Q: What does r2SCAN molecular dynamics give for the recoil ejection of Al from the surface of bare α-Al2O3(0001) (25.2 eV Al recoil perpendicular to and away from the surface, site 1.01 Å below the outermost atom, 6 Al–O surface bonds, cell area 1.37 nm², 0 K, one run)?
A: The F_restoring on Al at t = 89.08 fs is 0.66 eV/Å.